| compound | symmetry | functional | electronic density of states near the Fermi level (within about 0.4 eV) [states/eV per atom] |
|---|---|---|---|
| HfTi3C2N2 | Pm | DFT-r2SCAN | 0.295 |